Calculated properties

Formula; Theory; Calculated band gap [eV]; experiment
orthorhombic dicalcium silicide; hybrid DFT (HSE06); 0.67; band gap 0.9 eV (298 K, from conductivity slope or optical absorption edge, not stated which)